DFT results

According to r2SCAN+rVV10, a bilayer of α-In2Se3-type In2S3 (fourfold side down) on α-In2Se3-type In2S3 (fourfold side up) with its upper layer shifted 5/12 of the cell's long diagonal from AcBbA AbBcA stacking (at +2% biaxial strain, sites lettered from the bottom, anions in capitals, AcBbA BcCaB is at 1/3) (remark: not checked against measurements; a layer's own planes slip at some shifts, so it may keep its form only by symmetry) has a stacking energy relative to AcBbA BcCaB of 11.89 meV per unit cell, a vdW gap d_vdW (atomic plane to atomic plane) of 3.045 Å and a change in electrostatic potential from the bottom vacuum to the top vacuum of 27.7 mV.